Simulation summary

Hf2CoCu3Al2 (P3m1), +1.6% uniaxial strain along [11-20] | PBEsol | density of states within about 0.2 eV of the Fermi level 0.534 states/eV per atom | energy relative to the unstrained cell 2.369 meV/atom | uniaxial stress, positive in tension 3.250 GPa
NpAsTe (#129), +1% uniaxial strain along [001] | LDA | density of states within about 0.2 eV of the Fermi level 2.950 states/eV per atom | spin polarisation near the Fermi level 92.92 % | largest spin moment on one atom 3.531 μB
SrPdS₂O (#63), on the lattice of SrNiS2O | rMS-RPBEl | density of states within about 0.2 eV of the Fermi level 0.377 states/eV per atom
LuCu2As2 (P-3m1) | WC | density of states within about 0.2 eV of the Fermi level 0.397 states/eV per atom